At the r2SCAN level, hexagonal Fe3Ni2Y (P6/mmm) shows a total magnetic moment per atom of 1.45 μ_B/atom.

At the revTPSS level, monoclinic Mg6SeTe5 (C2/m) (sheared by +2.4% between the [001] and [010] axes) (remark: doubtful) shows an effective mass of electrons of 0.23 m_e.

At the evGW@r2SCAN level, tetragonal Ca2GeO6Ti (I4/m) shows a photon energy at which the absorption coefficient reaches 10 μm⁻¹ of 6.642 eV, a 589 nm reflectivity of 10.57 %, a refractive index at a wavelength of 589 nm of 1.964, a k (589 nm) of 0.000, a refractive index at a wavelength of 193 nm of 2.689 and a k (193 nm) of 0.046.

According to HSE06, orthorhombic Al6Eu2MgZn (C222) has a total magnetic moment per atom of 1.41 μ_B/atom.

According to r2SCAN, B6PAs3Sb2 (P3m1) has a theoretical electronic band gap of 0.54 eV.

At the MACE-MPA-0 (machine-learned potential) level, monoclinic Ag3Cd2O6P (C2/m) shows a volume per atom of 14.0 A^3/atom.

At the PBEsol level, orthorhombic FePbSn (Ima2) (AFM stacking of FM (110) layers) shows a total magnetic moment per atom of 0.00 μ_B/atom.

According to PBEsol+D3(BJ), rhombohedral C4F6 (R-3m) (+3% equibiaxial strain in (0001), other strain components zero) has a softest optical mode frequency at q = 0 (negative if unstable) of -59.76 cm⁻¹.

At the PBEsol level, orthorhombic BaBiCuS3 (Cmcm) (remark: doubtful) shows a directionally averaged hole effective mass (harmonic mean) of 2.426 m_e.

At the LDA level, rhombohedral GeH6Zn (R-3) shows a volume per atom of 10.0 A^3/atom.

According to PBEsol, monoclinic Al2Hf6NP (C2/m) has a formation enthalpy of -0.84 eV/atom.

At the r2SCAN+D3(BJ) level, triclinic C28H12F4N4O2S2 (P-1) (external pressure of 2 GPa) (remark: doubtful: two programs disagree under rVV10) shows a directionally averaged hole effective mass (harmonic mean) of 1.076 m_e.

At the LDA level, tetragonal ClLiO4 (P42/nmc) (remark: doubtful: it includes the strain energy of another functional's geometry) shows a formation enthalpy of -0.80 eV/atom. Experiment gives ClLiO4 (Pnma) a formation enthalpy of -375.3 kJ/mol, or -0.6483 eV/atom (298 K).

According to r2SCAN, orthorhombic Ag3Cu4Pt (Pmm2) (biaxially strained by +0.75% in the (010) plane) has a D(E) averaged from about 0.2 eV below to about 0.2 eV above EF of 0.232 states/eV per atom, a strain energy of 0.761 meV atom⁻¹ and an average in-plane stress (tensile positive) of 0.981 GPa.

At the r2SCAN level, Ga3Al5N8 (Pm) (Pm order with 50% unlike pairs) shows a volume per atom of 10.8 A^3/atom.

At the PET-OMat-S (machine-learned potential) level, monoclinic Mo5Ni2 (C2/m) (remark: without LO-TO splitting) shows a maximum zone-center phonon frequency (no LO-TO splitting) of 243 cm⁻¹.

At the PBEsol level, Sc3CoAu2 (P4/mmm) shows a theoretical electronic band gap of 0.00 eV.

According to rVV10, monoclinic C6H12N2O4Sn (C2/c) has a crystallographic density Dx of 2.060 g/cc, an average nearest-neighbor distance of 1.212 angstrom, a lattice parameter along the a axis of 11.53 angstrom, a unit cell dimension b of 8.024 angstrom, a c-axis lattice parameter of 10.28 angstrom and a β angle of the conventional unit cell of 91.67 deg.

According to MACE-MPA-0 (machine-learned potential), Cd3PrBi2 (P-3m1) has a Hill-averaged shear modulus GH of 12.40 GPa, an isotropic Young's modulus in the Voigt–Reuss–Hill (VRH) scheme of 34.09 GPa, a C11 of 66.41 GPa, a C12 of 47.71 GPa, a C13 of 30.55 GPa and a C33 of 60.53 GPa.

According to r2SCAN, rhombohedral Ac2H4S (R-3m) has a formation enthalpy of -1.19 eV/atom.

At the MVS level, trigonal HfSnTaTe6 (P3m1) (uniaxial [11-20] strain of +1%) shows a D(E) averaged from about 0.2 eV below to about 0.2 eV above EF of 0.312 states/eV per atom.

At the HSE06 level, monoclinic CaCoO8S2 (C2/m) (uniaxial [100] strain of -1%) shows a lattice parameter along the a axis of 8.005 angstrom, a unit cell dimension b of 5.236 angstrom, a c-axis lattice parameter of 7.135 angstrom, a crystallographic density Dx of 3.237 g/cc, an average nearest-neighbor distance of 1.581 angstrom and a smallest first-neighbour distance of oxygen of 1.446 angstrom.

At the LDA level, triclinic As2SbSn4 (P1) (remark: doubtful: it includes the strain energy of another functional's geometry) shows a total energy with respect to the I-42m-ordered phase of 10.61 meV atom⁻¹.

According to r2SCAN, orthorhombic Ca3F2Sn (Cmcm) (external pressure of 1 GPa) has a volume per atom of 22.5 A^3/atom.

At the LDA level, PbSi5C3Ge3 (P3m1) (remark: doubtful: it includes the strain energy of another functional's geometry) shows a formation enthalpy of 0.26 eV/atom.

At the HSE06 level, tetragonal BeN2OZn3 (P4/mmm) shows a D(E) averaged from about 0.2 eV below to about 0.2 eV above EF of 0.016 states/eV per atom, a Hill-averaged shear modulus GH of 45.99 GPa, an isotropic Young's modulus in the Voigt–Reuss–Hill (VRH) scheme of 125.5 GPa, a C11 of 280.3 GPa, a C12 of 69.08 GPa and a C13 of 102.7 GPa.

According to PET-OMat-S (machine-learned potential), hexagonal AgGaLa (P63/mmc) has a C44 of 15.88 GPa, a Poisson's ratio (Voigt–Reuss–Hill average) of 0.324, a longitudinal acoustic velocity (polycrystalline average) of 3.433 km/s, a polycrystalline shear wave velocity of 1.753 km/s and a Debye temperature derived from elastic moduli of 202.2 K.

According to r2SCAN+D3(BJ), triclinic C10H7F2NO3S (P-1) has an effective mass of electrons of 3.19 m_e.

According to HSE06, monoclinic Mg3N4W (C2/m) (biaxially strained by -0.5% in the (001) plane) has a first-shell W bond distance (max.) of 1.889 angstrom and a strain perpendicular to the (001) plane of 0.468 %.

At the PBEsol level, Ga5AlN6 (Pmm2) shows a K0 of 190 GPa.

At the HSE06 level, tetragonal CdGeRb2Se4 (I-4) (using the K2CdGeSe4 cell parameters) shows a photon energy at which the absorption coefficient reaches 10 μm⁻¹ of 3.394 eV, a 589 nm reflectivity of 15.84 %, a refractive index at a wavelength of 589 nm of 2.322, a k (589 nm) of 0.000, a refractive index at a wavelength of 193 nm of 2.424 and a k (193 nm) of 1.449.

According to MACE-MPA-0 (machine-learned potential), cubic NTiZr3 (Pm-3m) has a formation enthalpy of -0.67 eV/atom.